Computed values

At the HSE06 level, NaAg2Mg2Ga3S8 (P-4) shows a volume of 22.3 Å³/atom.